Simulation summary

Calculations on Y3Mg2Cu3 (Cmcm) with r²SCAN (remark: the magnetic order is undecided) yield a largest atom-resolved magnetic moment of 0.09 Bohr magnetons, a μ_0M of 0.03 T and a magnitude of the spin polarization at the Fermi level of 7 %.
With r²SCAN, we obtain for Ti6SiN4 (Cmcm) a modulus of rigidity (G) of 133 GPa and a Young's modulus of 332 GPa.
Calculations on Zr3Bi2Te (Cmcm) with r2SCAN+rVV10 yield a cell volume per atom of 24.4 Å3/atom.
With r2SCAN+rVV10, we obtain for Bi3S4 (R-3m) a monolayer ionization potential of 4.83 eV, a work function difference ΔΦ between the two faces of a free-standing layer of 0.00 eV, a calculated band gap shift of the free-standing single layer relative to the bulk of 0.00 eV, an isolated-layer net areal moment density m/A of 0 μB per nm² and an E_exf of 18.4 meV/Å^2.
Calculations on Cs3Eu4YbMo8O32 (P1) with r²SCAN yield an E_form of -2.56 eV atom⁻¹.
With HSE06, we obtain for Ca14CdZnO16 (P4mm) a magnetic moment per atom of 0.00 μB per atom.
Calculations on BaSrLuBiO6 (Pc) with HSE06 yield a calculated band gap of 3.43 eV.
Calculations on a (01-12)-oriented surface of AuInO2 (R-3m) with r²SCAN yield a surface energy γ of 0.78 J/m².
Calculations on NiAl2O4 (Fd-3m) with r²SCAN yield a cell volume per atom of 9.4 Å3/atom.
Calculations on a (130)-oriented surface of CrB-type HfAl with r²SCAN yield a surface energy γ of 2.03 J/m².
Calculations on ordered GeTe0.25Se0.75 (P3m1) with r2SCAN+rVV10 yield a modulus of rigidity (G) of 21 GPa and a Young's modulus of 52 GPa.
With r²SCAN, we obtain for MgZn2-type KAu2 a bulk modulus B_0 of 62 GPa.
Calculations on Cs2CdSe2 (Ibam) with HSE06 yield a magnetic moment per atom of 0.00 μB per atom.
With r²SCAN, we obtain for Sr2Ti3Ta4O18 (P2_1/c) a ρ_calc of 6.68 g/cm3, a formation energy ΔE_cp relative to the most competing phases of 43 meV/atom and a cohesive energy of the solid of 6.99 eV atom⁻¹.
With HSE06, we obtain for Cu8GeSe6 (Pmn2_1) a magnetic moment per atom of 0.00 μB per atom.
Calculations on a (10-10)-oriented surface of Mg3Pt (P6_3cm) with r²SCAN yield a vacuum work function of 3.90 eV.
Calculations on KGdS2 (R-3m) with r²SCAN yield an E_form of -2.15 eV atom⁻¹.
With r2SCAN, against HSE06's band edges, we obtain for interstitial O in R-Nb2O5 a donor ionisation energy (E_C − E_D) of 2.63 eV, a defect acceptor level above the valence band edge of 1.84 eV and an ionization energy of the deepest defect level, measured from the nearer band edge of 1.84 eV.
With r²SCAN, we obtain for YVO4 (I4_1/amd) an optical dielectric constant of 3.96, a frequency of the lowest-lying optic mode at the zone centre of 93 cm⁻¹ and a maximum phonon frequency ω_max at Γ (with NAC) of 967 cm⁻¹.
Calculations on KCaAs (P4/nmm) with HSE06 yield a calculated minimum direct energy gap of 2.34 eV and a calculated band-gap energy (incl. SOC) of 2.13 eV.
Calculations on TiAl3-type Pd3Tl with r²SCAN yield a ρ_calc of 13.16 g/cm3, a formation energy ΔE_cp relative to the most competing phases of 6 meV/atom, a cohesive energy of the solid of 3.84 eV atom⁻¹ and a total DOS at the Fermi energy of 0.33 per eV per atom.
Calculations on Ba3Ga3NbSi2O14 (P321) with r²SCAN yield a modulus of rigidity (G) of 48 GPa and a Young's modulus of 124 GPa.
With r²SCAN, we obtain for YScIr3Al (R3m) a magnetic moment per atom of 0.00 μB per atom.
With the study of a defect in HSE06 (with r2SCAN's lattice and size correction), we obtain for a Nb dopant on an Al site in LaAl3O6 (C2/c) a donor ionisation energy E_C − E_D calculated with HSE06 of 1.28 eV, a defect acceptor ionization energy E_A − E_V calculated with HSE06 of 4.84 eV and a deepest defect transition level measured from the nearer of the VBM and CBM (HSE06) of 2.61 eV.
With HSE06, we obtain for Bi2Sn2S5 (P-3m1) a calculated band gap of 0.69 eV.
With r²SCAN, we obtain for a (10-11)-oriented surface of MoP (P-6m2) (remark: on the Mo side of (10−11), with the saddle 0.11 eV below the gas) a DFT-r2SCAN reaction barrier for NH3 dissociation starting from the free molecule and clean surface of 0.00 eV.
Calculations on MnGe(BO3)2 (R-3) with r2SCAN+U yield a largest atom-resolved magnetic moment of 4.33 Bohr magnetons, a μ_0M of 0.00 T and a lowest energy among non-FM spin configurations, referenced to FM of -1 meV per magnetic atom.
With r²SCAN, we obtain for a (011)-oriented surface of YMnIr (Imma) a surface energy γ of 1.79 J/m².
With PET-MAD, by classical dynamics at 300 K, we obtain for La2NiSb2 (P6_3/mmc) (temperature: 1200) a linear thermal expansion coefficient at room temperature from molecular dynamics with a universal interatomic potential of 11.9 ×10⁻⁶ K⁻¹.
Calculations on MoRu7 (P-6m2) with MS2 yield a magnetic moment per atom of 0.00 μB per atom.
Calculations on a (10-1)-oriented surface of Ti5WC6 (C2/m) with r²SCAN yield a vacuum work function of 3.96 eV.
With RPBE, we obtain for the (10-14) surface of SrHfP2 (R-3m) (slab: large) an E_ads(H) from RPBE of 0.24 eV.